DFT results

r2SCAN+rVV10 gives polar orthorhombic (Pca21) ZrO2 with La on 6.25% of the cation sites, Si on 3.12% of the cation sites and compensating vacancies on 1.56% of the O sites (stress-free, one quasi-random Zr29La2SiO63 cell, uniform polarization reversal with oxygen crossing the cation planes, through Pbcm) (remark: not checked against measurements) a barrier height for polarization switching of 120.6 meV per formula unit, a ΔE between final and initial polarization states, E_final − E_initial, with dopants kept on their original sites of 25.2 meV per formula unit and a half the switched polarization along c of 73.6 μC/cm2.
r2SCAN+rVV10 on r2SCAN geometries gives the recoil ejection of H from the surface of β-Si3N4(10-10) with 4.5 NH2 and 4.5 NH per nm² (kick along the outward normal to the H atom, which has 1 H-N bond to the surface and is outermost, 1.32 nm² cell at 0 K) (remark: not checked against measurements) an unrelaxed removal energy of neutral H (all atoms fixed) of 4.82 eV.